DFT results

amorphous oxide of In and Zn in the atomic ratio 5:1, In atom (bonded to 6 O at 2.06 to 2.30 Å), melt-quench model no. 6, without defects
functional: HSE06 on r²SCAN geometries
remark: such values missed their lab check, which had only other elements; a learned potential made the glass
quadrupole coupling C_Q of ¹¹⁵In: -150 MHz